Simulation summary

Q: What does HSE06 hybrid DFT give for VTaSiC3 (P3m1) (remark: doubtful: it includes the strain energy of another functional's geometry)?
A: The formation energy from the elements is 0.04 eV per atom.

Q: What does r2SCAN meta-GGA give for CoRuP2 (P21/m)?
A: The formation energy from the elements is -0.56 eV per atom.

Q: What does r2SCAN+SOC give for Ag5Cu3 (I4mm) (remark: doubtful: it includes the strain energy of another functional's geometry)?
A: The formation energy from the elements is 0.09 eV per atom.

Q: What does DFT (PBEsol) give for Mg5Y (Cmmm)?
A: The formation energy from the elements is -0.05 eV per atom.

Task: estimate the r2SCAN meta-GGA result for CoPd6Al (P4/mmm) (remark: not the ground state; doubtful).
Answer: formation energy from the elements -0.28 eV per atom

Task: estimate the LAK result for Ga6N2P3As (P3m1) (remark: doubtful: it includes the strain energy of another functional's geometry).
Answer: formation energy from the elements -0.32 eV per atom

Q: What does SOGGA give for samarium oxyfluoride (R-3m) (remark: doubtful: it includes the strain energy of another functional's geometry)?
A: The formation energy from the elements is -3.54 eV per atom.

Q: What does MS-B86bl give for Sn3SeTe2 (I4/mmm)?
A: The formation energy from the elements is -0.27 eV per atom.

Q: What does r2SCAN meta-GGA give for SnCu2SeS2 (C2/m) (remark: doubtful: it relaxed to a cell whose proportions differ from the given one's by over 8%)?
A: The formation energy from the elements is -0.21 eV per atom.

Q: What does PET-OMAD-S (machine-learned potential) give for Mg3PbZn2S6 (P1)?
A: The formation energy from the elements is -1.01 eV per atom.

Task: estimate the vdW-DF2 result for Pd3Si4 (R-3m) (remark: doubtful: it relaxed to a cell whose proportions differ from the given one's by over 8%).
Answer: formation energy from the elements -0.07 eV per atom

Q: What does PET-OMat-S (machine-learned potential) give for In2Ga3AsSb4 (R3m)?
A: The formation energy from the elements is -0.14 eV per atom.

Q: What does DFT (PBEsol) give for AlSn2NbO6 (Amm2)?
A: The formation energy from the elements is -2.22 eV per atom.

Task: estimate the DFT (PBEsol) result for Be5Fe (F-43m) (FM spin arrangement).
Answer: formation energy from the elements -0.09 eV per atom

Task: estimate the SCAN+rVV10 result for C6Cl3F3 (C2/c) (remark: doubtful: it includes the strain energy of another functional's geometry).
Answer: formation energy from the elements -0.57 eV per atom

Task: estimate the PBE+U result for Gd2Ni7AlP3 (I-4m2).
Answer: formation energy from the elements -0.84 eV per atom

Task: estimate the revTPSS result for Zr3NO (R-3) (remark: doubtful: it includes the strain energy of another functional's geometry).
Answer: formation energy from the elements -1.89 eV per atom

Task: estimate the DFT-LDA result for Ti3Mo (Cmcm) (remark: doubtful: it includes the strain energy of another functional's geometry).
Answer: formation energy from the elements -0.04 eV per atom

Task: estimate the HSE06 hybrid DFT result for MnPt5Co6 (Cmmm) (remark: doubtful: it includes the strain energy of another functional's geometry).
Answer: formation energy from the elements -0.37 eV per atom

Task: estimate the r2SCAN-L result for TiRhCu2 (I4/mmm) (remark: doubtful: it includes the strain energy of another functional's geometry).
Answer: formation energy from the elements -0.37 eV per atom

Task: estimate the HSE06 hybrid DFT result for In2Al3As3Sb2 (Imm2).
Answer: formation energy from the elements -0.38 eV per atom

Task: estimate the DFT-LDA result for RbMnC3N3 (Fm-3m) (remark: doubtful: it includes the strain energy of another functional's geometry).
Answer: formation energy from the elements -0.21 eV per atom

Task: estimate the DFT (PBEsol) result for half-Heusler ScAuSn (F-43m).
Answer: formation energy from the elements -0.83 eV per atom

Task: estimate the AM05 result for MnP-type WP (Pnma) (remark: doubtful: it includes the strain energy of another functional's geometry).
Answer: formation energy from the elements -0.47 eV per atom

Q: What does mBEEF give for Ta4FeCu3 (Pmmm) (remark: doubtful: it includes the strain energy of another functional's geometry)?
A: The formation energy from the elements is 0.11 eV per atom.

Task: estimate the optB88-vdW result for WTi2Si2C5 (R3m) (remark: doubtful: it includes the strain energy of another functional's geometry).
Answer: formation energy from the elements -0.03 eV per atom

Q: What does OFR2 give for Ge3Sb2Se2Te4 (R3m) (remark: doubtful: it includes the strain energy of another functional's geometry)?
A: The formation energy from the elements is -0.09 eV per atom.

Q: What does SCAN give for InAl3BAs5 (Cm) (remark: doubtful: it includes the strain energy of another functional's geometry)?
A: The formation energy from the elements is -0.33 eV per atom.

Task: estimate the DFT-LDA result for KLiZnS2 (I-4m2) (remark: doubtful: it includes the strain energy of another functional's geometry).
Answer: formation energy from the elements -1.24 eV per atom

Q: What does MS2 give for niobium diarsenide (Pa-3) (remark: doubtful: it includes the strain energy of another functional's geometry)?
A: The formation energy from the elements is 0.17 eV per atom.

Task: estimate the vdW-DF-cx result for Ga2AlN2Sb (P63mc) (remark: doubtful: it includes the strain energy of another functional's geometry).
Answer: formation energy from the elements -0.36 eV per atom

Task: estimate the PET-OMat-S+D3(BJ) (machine-learned potential) result for Sc5GaN6 (P4/mmm).
Answer: formation energy from the elements -1.79 eV per atom